First-principles data

formula	symmetry	case	theory	remark	E_surf [J/m2]
(110) BeGeSb2 surface	I-42d, no. 122	6.2 Å thick	MS-B86bl	doubtful: it includes the strain energy of another functional's geometry	0.71
titanium indium nitride (Ti6In2N)	P-3m1, no. 164	(10-10) face, 10.2 Å thick	GGA-PBEsol	-	1.76
yttrium ruthenium indium germanide (Y3RuIn3Ge2)	P-62m, no. 189	(10-10) face, 18.8 Å thick	LDA	doubtful: it includes the strain energy of another functional's geometry	1.30
(110) Bi2SeO6 surface	Ccce, no. 68	5.3 Å thick	GGA-PBEsol	-	0.25
(001) cotunnite-type MnF2 surface	-	10.3 Å thick	HSEsol	not the ground state; doubtful: it includes the strain energy of another functional's geometry	0.27
(11-20) In2Al2PAs3 surface	P3m1, no. 156	8.2 Å thick	r²SCAN	-	0.56
barium strontium indium arsenide (Ba2SrIn2As4)	C2/m, no. 12	(010) face, 8.7 Å thick	GGA-PBEsol	-	0.70
CaIrO3	Pnma	(001) surface, 5.3 Å film	HISS	doubtful: it includes the strain energy of another functional's geometry	1.65
Mg3TiNi4 intermetallic	P4/mmm, no. 123	(110) face, 8.4 Å thick	r²SCAN	-	1.47
YGa3 intermetallic	Pm-3m, no. 221	(111) face, 12.2 Å thick	PET-OMAD-S (machine-learned potential)	-	0.96
SrMg2Rh2 intermetallic	P4/mbm, no. 127	(100) face, 7.8 Å thick	optB88-vdW	doubtful: it includes the strain energy of another functional's geometry	1.61
titanium zinc nitride (Ti3ZnN)	P6_3/mmc, no. 194	(10-10) face, 19.6 Å thick	LDA	doubtful: it includes the strain energy of another functional's geometry	2.27
BaAg2Te2	Pnma	(010) surface, 4.6 Å film	PET-MAD-S 1.6 (machine-learned potential)	-	0.40
Ba2ZnAl2	Immm	(010) surface, 6.8 Å film	HISS+SOC	doubtful: it includes the strain energy of another functional's geometry	0.66
SrMg4 intermetallic	I4/m, no. 87	(110) face, 5.1 Å thick	r²SCAN	-	0.65
(11-20) V2CGe surface	R3m, no. 160	8.8 Å thick	GGA-PBEsol	-	2.74
Mg2ZrRh intermetallic	P4mm, no. 99	(110) face, 6.9 Å thick	GGA-PBEsol	-	1.28
Y3Au2Zn intermetallic	P4/mmm, no. 123	(110) face, 10.1 Å thick	r²SCAN	-	1.09
(11-20) Zr2TaC2N surface	P3m1, no. 156	6.5 Å thick	HSE	doubtful: it includes the strain energy of another functional's geometry	3.17
(010) ordered TiTa0.5Nb1.5 surface	P-1, no. 2	16.0 Å thick	HSE	doubtful: it includes the strain energy of another functional's geometry	2.37
Pt2Ni5 intermetallic	I4/mmm, no. 139	(101) face, 7.9 Å thick	LDA	doubtful: it includes the strain energy of another functional's geometry	2.91
MgIr2Zn6 intermetallic	R-3m, no. 166	(11-20) face, 14.6 Å thick	PET-OMat-S (machine-learned potential)	-	0.94
MnAu5Cu6 intermetallic	Immm, no. 71	(001) face, 11.8 Å thick	GGA-PBEsol	-	1.41
Co2Ni intermetallic	I4_1/amd, no. 141	(101) face, 10.3 Å thick	r2SCAN+rVV10	doubtful: it includes the strain energy of another functional's geometry	3.05